Q: What does DFT (r2SCAN) give for ScMg8Pd6 (#148)?
A: The theoretical bandgap energy is 0.00 eV.

Q: What does hybrid DFT (HSE06) give for TaMnFeSn (#216)?
A: The theoretical bandgap energy is 0.00 eV.

Task: estimate the DFT (r2SCAN) result for Au7Al5 (#12).
Answer: theoretical bandgap energy 0.00 eV

Q: What does hybrid DFT (HSE06) give for Li2CuBrCl2 (#36)?
A: The theoretical bandgap energy is 4.21 eV.